First-principles data

Within r2SCAN+rVV10, C15H22AlNO (P-1) is found to have a pressure coefficient of the band gap dE_g/dP of -107 meV/GPa, a computed change in band gap per unit volumetric strain of 1.12 eV, a computed volume deformation potential of the minimum direct band gap of 1.02 eV and a bulk modulus B of 10.4 GPa.

TeSe5 (C2, No. 5) was studied in r2SCAN+rVV10, where its pressure coefficient of the band gap dE_g/dP equals -198 meV/GPa, its computed change in band gap per unit volumetric strain equals 3.18 eV, its computed volume deformation potential of the minimum direct band gap equals 3.83 eV and its bulk modulus B equals 16.1 GPa.

Ba4CaZr5O15 (I-42m) was studied in r²SCAN, where its pressure coefficient of the band gap dE_g/dP equals 17.8 meV/GPa, its computed change in band gap per unit volumetric strain equals -2.78 eV and its bulk modulus B equals 156 GPa.

Within r²SCAN, Zn2As2O7 (C2/m) is found to have a pressure coefficient of the band gap dE_g/dP of 37.6 meV/GPa, a computed change in band gap per unit volumetric strain of -4.33 eV, a computed volume deformation potential of the minimum direct band gap of -4.85 eV and a bulk modulus B of 115 GPa.

Within r2SCAN+rVV10, C12H9ClMnN8 (P-1, No. 2) is found to have a pressure coefficient of the band gap dE_g/dP of -50.1 meV/GPa, a computed change in band gap per unit volumetric strain of 0.69 eV, a computed volume deformation potential of the minimum direct band gap of 0.68 eV, a logarithmic derivative of the magnetic moment with respect to volume of -0.01 and a bulk modulus B of 13.7 GPa.

Within r2SCAN+U, Y2Co(SO4)2(TeO3)2 (P-1, No. 2) is found to have a pressure coefficient of the band gap dE_g/dP of -9.8 meV/GPa, a computed change in band gap per unit volumetric strain of 0.28 eV, a computed volume deformation potential of the minimum direct band gap of 0.67 eV, a logarithmic derivative of the magnetic moment with respect to volume of -0.02 and a bulk modulus B of 28.5 GPa.

Sr3CuMnO6 (C2/c, No. 15) was studied in r2SCAN+U, where its pressure coefficient of the band gap dE_g/dP equals 0.1 meV/GPa, its computed change in band gap per unit volumetric strain equals -0.02 eV, its computed volume deformation potential of the minimum direct band gap equals -0.45 eV, its logarithmic derivative of the magnetic moment with respect to volume equals 0.29 and its bulk modulus B equals 111 GPa.

tungsten dioxydifluoride (Pmc2_1, No. 26) was studied in r2SCAN+rVV10, where its pressure coefficient of the band gap dE_g/dP equals -69.9 meV/GPa, its computed change in band gap per unit volumetric strain equals 0.95 eV, its computed volume deformation potential of the minimum direct band gap equals 0.88 eV and its bulk modulus B equals 13.5 GPa.

cobalt orthotellurate (R3, No. 146) was studied in r2SCAN+U, where its pressure coefficient of the band gap dE_g/dP equals 16.8 meV/GPa, its computed change in band gap per unit volumetric strain equals -2.83 eV, its computed volume deformation potential of the minimum direct band gap equals -2.81 eV, its logarithmic derivative of the magnetic moment with respect to volume equals 0.05 and its bulk modulus B equals 168 GPa.

Within r²SCAN, Bi2MgPtO6 (P21/c) is found to have a pressure coefficient of the band gap dE_g/dP of 10.6 meV/GPa, a computed change in band gap per unit volumetric strain of -1.09 eV, a computed volume deformation potential of the minimum direct band gap of -1.43 eV and a bulk modulus B of 103 GPa.

Within r²SCAN, GdZnSbO (P4/nmm) is found to have a pressure coefficient of the band gap dE_g/dP of 8.0 meV/GPa, a computed change in band gap per unit volumetric strain of -0.56 eV, a computed volume deformation potential of the minimum direct band gap of -0.35 eV, a logarithmic derivative of the magnetic moment with respect to volume of 0.01 and a bulk modulus B of 70.3 GPa.

IrTe6Cl3 (R-3c) was studied in r2SCAN+rVV10, where its pressure coefficient of the band gap dE_g/dP equals -79.0 meV/GPa, its computed change in band gap per unit volumetric strain equals 1.98 eV and its bulk modulus B equals 25.1 GPa.